Calculated properties

AlGa4P2As3 (Imm2, #44)
functional: DFT-r2SCAN
harmonic average of the effective mass of holes over crystal directions: 0.211 m_e
G_VRH: 50.33 GPa
VRH-averaged elastic modulus E: 124.6 GPa
polycrystalline Poisson's ratio ν (Hill average): 0.238
empirically estimated Vickers hardness: 7.600 GPa

Li2Sr2STeF2 (P4mm, #99)
functional: GLLB-SC
harmonic average of the effective mass of holes over crystal directions: 0.733 m_e

C18H16O4S2 (P21/c, #14)
functional: r2SCAN+D4
harmonic average of the effective mass of holes over crystal directions: 4.356 m_e

TeO2 (tellurium dioxide) (C2/c, #15), +1.5% shear, axes [100] and [010]
functional: rev-vdW-DF2
harmonic average of the effective mass of holes over crystal directions: 1.047 m_e
strain energy: 0.269 meV atom⁻¹
shear stress τ: 0.286 GPa

AuCs2H5 (I4mm, #107), (001) biaxial strain, ε = -2%
functional: DFT-PBEsol
harmonic average of the effective mass of holes over crystal directions: 1.166 m_e
strain energy: 1.159 meV atom⁻¹
mean in-plane stress σ∥ (positive = tensile): -0.354 GPa

AuCuCs2Cl2Br4 (I4/mmm, #139), uniaxial [100] strain of -3%, laterally clamped
functional: DFT-PBEsol
remark: doubtful
harmonic average of the effective mass of holes over crystal directions: 0.271 m_e

SnCd5S5Se (Cm, #8), with the lattice vectors of Cd5ZnS5Se
functional: DFT-r2SCAN
harmonic average of the effective mass of holes over crystal directions: 1.732 m_e

Al6Se5S (P3m1), -3% biaxial strain in the (0001) plane
functional: EV93
harmonic average of the effective mass of holes over crystal directions: 0.794 m_e

ZnHgSSe (P3m1), -4.5% biaxial strain in the (10-10) plane, other dimensions held
functional: rVV10+U
harmonic average of the effective mass of holes over crystal directions: 0.149 m_e
strain energy: 44.47 meV atom⁻¹
mean in-plane stress σ∥ (positive = tensile): -6.798 GPa

AlLa4SiNO8 (P21/c, #14)
functional: DFT-r2SCAN
remark: doubtful
harmonic average of the effective mass of holes over crystal directions: 3.487 m_e

Na2SiMoN4 (I-4), +1.5% biaxial strain in the (001) plane
functional: vdW-DF-C09
harmonic average of the effective mass of holes over crystal directions: 1.564 m_e
strain energy: 2.028 meV atom⁻¹
mean in-plane stress σ∥ (positive = tensile): 1.595 GPa

Ga3Sc2YN6 (Cm, #8)
functional: DFT (LDA)
harmonic average of the effective mass of holes over crystal directions: 0.682 m_e

CrCdTlI6 (P312, #149)
functional: vdW-DF2
harmonic average of the effective mass of holes over crystal directions: 0.840 m_e
largest local magnetic moment (spin contribution): 2.958 Bohr magnetons

Ba2KO6I (R-3, #148)
functional: HLE16
remark: doubtful: the cell's symmetry or starting geometry may have kept it from a lower structure
harmonic average of the effective mass of holes over crystal directions: 3.476 m_e

Lu2Pb2O5 (P4/mmm, #123), with the lattice vectors of Ba2Lu2O5
functional: WC
harmonic average of the effective mass of holes over crystal directions: 0.535 m_e

BeSe (P-3m1), on the lattice of BeS
functional: DFT (LDA)
harmonic average of the effective mass of holes over crystal directions: 0.419 m_e

VMgSe2 (C2/m, #12)
functional: DFT-r2SCAN
harmonic average of the effective mass of holes over crystal directions: 1.335 m_e
G_VRH: 47.25 GPa
VRH-averaged elastic modulus E: 116.9 GPa
highest Γ-point phonon frequency of the simulation cell: 268.0 1/cm
largest local magnetic moment (spin contribution): 2.599 Bohr magnetons
polycrystalline Poisson's ratio ν (Hill average): 0.237

C3Cl3N3 (C2/c), at 8 GPa
functional: rVV10
harmonic average of the effective mass of holes over crystal directions: 1.227 m_e

MgBa2As2 (Ibam, #72)
functional: DFT-PBEsol
harmonic average of the effective mass of holes over crystal directions: 0.280 m_e

NiKO6I (P312, #149), uniaxial [0001] strain of +2.4%, laterally clamped
functional: DFT-r2SCAN
remark: doubtful
harmonic average of the effective mass of holes over crystal directions: 4.446 m_e

C14H14Cl2HgN2O (P-1)
functional: HSE06+D3
remark: doubtful
harmonic average of the effective mass of holes over crystal directions: 2.821 m_e

LiCa2AgCl6 (R3), -1% biaxial strain in the (0001) plane
functional: DFT-HSE06
remark: doubtful
harmonic average of the effective mass of holes over crystal directions: 3.176 m_e

Li2Ni2TeO6 (C2/m)
functional: DFT-HSE06
remark: not the ground state
harmonic average of the effective mass of holes over crystal directions: 3.112 m_e
largest local magnetic moment (spin contribution): 1.717 Bohr magnetons

hexagonal mercuric oxide, (10-10) biaxial strain, ε = -0.75%
functional: r2SCAN-L
remark: doubtful
harmonic average of the effective mass of holes over crystal directions: 1.878 m_e